(0001)-oriented β-Si<sub>3</sub>N<sub>4</sub> with 6.0 NH<sub>2</sub> and 6.0 NH surface species per nm², band of the antisymmetric C-H stretch of CH3 bonded to C (4 modes per cell) at the reacting site after the step N-H* + Hf(MeCp)2Me(OMe) → N-Hf(MeCp)2(OMe)* + CH4, lateral cell size 1.5 nm²; DFT-PBEsol (remark: the product may have lower forms); mean internuclear distance r of the bonds taking part in the stretch: 1.103 Å
m-ZrO<sub>2</sub>(-111), initially bare, θ(HBr) = 6.8 nm⁻², reaction HBr(g) → HBr(surface, split or whole), lateral cell area of 1.33 nm²; RPA@PBEsol//r²SCAN+rVV10 (remark: not checked against measurements; a rebuilt layer, which a real surface needn't reach); average reaction energy from zero to this coverage: -1.28 eV